HF adsorbed on bare amorphous Al2O3, coverage 0.90 per nm², intact / r2SCAN+rVV10 (remark: one small patch, and a learned potential made the glass; at best metastable, as a reacted form is lower in r2SCAN+rVV10) / shortest F-Al bond length between adsorbate and surface: 2.06 Å / shortest F-H···O hydrogen bond length, from adsorbate H to acceptor O: 1.53 Å / largest F-H bond length change, adsorbed minus free molecule: 0.090 Å
atomic F adsorbed on Al-terminated RuAl(100) precovered with 11.2 F per nm², 1.07 nm² surface supercell / rev-vdW-DF2 (remark: the surface itself rearranges; the layer rearranges into a higher form than its reference, and a lower one may exist) / minimum adsorbate–surface F–Al distance: 1.86 Å